Within BLYP, the (1 0 0) face of HfTi2C (hafnium titanium carbide) [Cmmm, no. 65] (11.4 Å film) (remark: doubtful: it includes the strain energy of another functional's geometry) is found to have a surface formation energy of 1.6 J m-2.
GaAl2AsSb2(1 0 0) surface [I-4m2, no. 119] (4.2 Å film) was studied in PET-OMAD-S+D3(BJ) (machine-learned potential), where its surface formation energy equals 0.8 J m-2.